At the r2SCAN level, Ba$_{4}$Zn$_{3}$Ga$_{5}$ (space group P-6m2) (remark: the magnetic order is undecided) shows a total magnetic moment per atom of 0.01 μ_B/atom. According to AMSET without the carriers' screening of phonons (r2SCAN's bands fitted to HSE06's, with spin-orbit coupling), NaSn (space group I4$_{1}$/acd) has an AMSET thermopower at 600 K for 10¹⁹ cm⁻³ hole doping of 355 uV/K, a hole POP scattering rate at 600 K (undoped crystal) of 43.6 per ps, a ratio of POP to total scattering rate for holes in the pristine crystal at T = 600 K of 88 % and an AMSET-predicted p-type electrical conductivity at a carrier density of 10¹⁹ cm⁻³ and T = 600 K of 145 S/cm. At the HSE06 level, In4SnSe8 (space group R3m) shows a minimum vertical separation between the two lowest conduction bands near the CBM (HSE06, up to 5 eV) of 0.73 eV. According to phonons at Γ and the response to a field (r2SCAN+rVV10), Mg$_{3}$HgS$_{4}$ (space group P-43m) has a DC dielectric constant specified in the AMSET settings of 8.4 and an effective polar phonon energy of 32 meV. At the r2SCAN level, Ti5Be3 (space group P4/mmm) shows an E$_{f}$ of -0.09 eV/atom. At the r2SCAN level, Zr2Pd2Au (space group Cmcm) shows a ρ of 10.74 g cm⁻³, an energy above the lowest-energy combination of other phases of 37 meV/atom, a cohesive energy per atom of 5.31 eV/atom and a DOS at the Fermi level of 0.57 per eV per atom. At the HSE06 level, LaYV$_{2}$O$_{8}$ (space group I-4m2) (temperature: 50) shows a c-axis lattice thermal conductivity at 50 K from the Boltzmann transport equation with HSE06 of 89.50 W/m-K. At the r2SCAN level, the (041) surface of CaNiGa2 (space group Cmcm) (no spin) shows a WF of 3.53 eV. At the r2SCAN+rVV10 level, Be$_{2}$Si$_{2}$As$_{3}$P (space group C2) shows an E$_{f}$ of -0.33 eV/atom. According to r2SCAN, Y$_{6}$BiO$_{12}$ (space group R-3) has a ρ of 5.86 g cm⁻³, an energy above the lowest-energy combination of other phases of 19 meV/atom, a cohesive energy per atom of 6.46 eV/atom and a DOS at the Fermi level of 0.44 per eV per atom. At the r2SCAN level, Hf$_{2}$AlC MAX phase (space group P6$_{3}$/mmc) shows a r2SCAN plasma frequency of 4.30 eV, an electrical resistivity of a square nanowire 8 nm wide at room temperature (r2SCAN) of 21.8 micro-ohm cm, a phonon-limited electrical resistivity at 77 K from the Ziman formula of 2.12 micro-ohm cm, a Drude relaxation time at room temperature (r2SCAN) of 16.9 fs, a r2SCAN phonon-limited TCR at room temperature of 0.388 % per K and a resistivity ratio of the least conductive to the most conductive direction at the r2SCAN level of 3.73. According to r2SCANh, calcite-type scandium orthoborate has a theoretical smallest direct gap of 5.87 eV, a ρ of 3.46 g cm⁻³ and an energy above the lowest-energy combination of other phases of -19 meV/atom. In the lab, it shows a density of 3.45 g/cm³ (calcite type). According to r2SCAN+U, Ra$_{2}$CrNbO$_{6}$ (space group P6$_{3}$/mmc) has a ρ of 8.18 g cm⁻³ and an energy above the lowest-energy combination of other phases of -48 meV/atom. According to r2SCAN+rVV10, the (01-12) facet of trechmannite (AgAsS$_{2}$) has a surface energy per unit area of 0.39 J/m². At the Meep, on r2SCAN with the gap of HSE06 level, Ba2Sc2O5 (space group Pbam) shows a flat-lens zone efficiency at λ = 365 nm of 60.7 %. According to HSE06, HfGe$_{2}$O$_{6}$ (space group P-31m) has a theoretical electronic band gap of 5.87 eV. According to r2SCAN+rVV10, MgZn$_{4}$Te$_{5}$ (space group I-4m2) has a highest principal lattice thermal conductivity (LTC) at room temperature from an r2SCAN phonon BTE calculation of 13.62 W/m-K. At the Meep, on r2SCAN level, terbium dialuminide (space group Fd-3m) shows a wire-grid PER at 193 nm of 10.8 dB and a wire-grid transmittance T at λ = 193 nm of 30 %. According to vdW-DF-cx, Sb2OSe2 (space group P4/nmm) has a total magnetic moment per atom of 0.00 μ_B/atom. According to HSE06, with r2SCAN's spin-orbit correction, BaTe$_{4}$O$_{9}$ (space group C2/c) has a theoretical absorber energy bandgap (E$_{g}$) in the photodiode of 4.23 eV. At the HSE06, with r2SCAN's spin-orbit correction level, ZnInAsTe (space group R3m) shows a theoretical absorber energy bandgap (E$_{g}$) in the photodiode of 0.83 eV. According to rev-vdW-DF2, KSbO3 (space group R-3) has a ρ of 4.44 g cm⁻³ and an energy above the lowest-energy combination of other phases of -84 meV/atom. According to r2SCAN+rVV10, Ba$_{2}$SnSe$_{2}$S$_{2}$ (space group Ama2) has a volume per atom of 31.4 Å^3/atom. At the HSE06 level, AgZn$_{2}$AlTe$_{4}$ (space group I-42m) shows an E$_{f}$ of -0.56 eV/atom.